At the HSE level, an adatom of Bi on free-standing monolayer 1T-SnS2 (remark: such sites, shapes and spins missed their lab check) shows a net spin polarization N_↑ − N_↓ in the +2 charge state of 1 Bohr magnetons, a nearest-neighbour Bi–S distance in charge state +2 of 2.55 Å, a height of the Bi atom above the outermost atomic plane (q = +2) of 1.92 Å, an atomic charge of Bi by Bader partitioning, total charge +2 of 1.06 e, a net spin polarization N_↑ − N_↓ in the +1 charge state of 0.0 Bohr magnetons and a nearest-neighbour Bi–S distance in charge state +1 of 2.69 Å.
At the GGA-PBEsol level, a single Ni adatom on monolayer h-BN (unreacted with the surface) (remark: the same calculation in r2SCAN+rVV10 missed its lab check) shows an energy released on adsorbing a free atom from vacuum (positive if exothermic) of 1.53 eV.
According to r2SCAN ΔSCF on r2SCAN+rVV10 geometries, a surface Cu atom (bonded to 9 Cu, and to C of the adsorbate; 0.1 Å above the adsorbate-free surface's top heavy atom; one of 3 alike) beside intact adsorbed CF on clean Cu(111) surface (coverage 1.14 × 10¹⁴ cm⁻²) (remark: its lab check passed, but had no case like this) has a BE(Cu 2p3/2) relative to the Fermi edge with single-line experimental calibration of 932.99 eV, a ΔBE(Cu 2p3/2) vs. the substrate peak of 0.18 eV, a Cu 2p3/2 CLS in the initial-state approximation, relative to the substrate peak of 0.46 eV and a relaxation contribution to the Cu 2p3/2 chemical shift with respect to the substrate peak of -0.28 eV.
At the rev-vdW-DF2 level, the band of the bend of OH bonded to Si (mixed with the Si-O stretch of OH bonded to Si; the lower in wavenumber of 2 such; one mode per cell) at the reacting site before the step O-H* + HfBr4 → O-HfBr3* + HBr on α-cristobalite SiO$_2$(101) slab bearing 4.9 single silanols (≡Si-OH) per square nanometer of surface (lateral cell size 1.6 nm²) (remark: such values missed their lab check in r2SCAN+rVV10) shows a vibrational frequency in the harmonic approximation of 911 1/cm.